Crystal & Space group & Theory & Volume [Å³/atom] \\
\hline
Pr2Ni2In & P4/mbm & DFT (r2SCAN) & 22.0 \\
LaKSiSe4 & P2_1 & DFT (r2SCAN) & 29.8 \\
V4AlTe8 & F-43m & r2SCAN+rVV10 & 26.3 \\
In6Cd2Na & P4_2/mnm & r2SCAN+rVV10 & 24.4 \\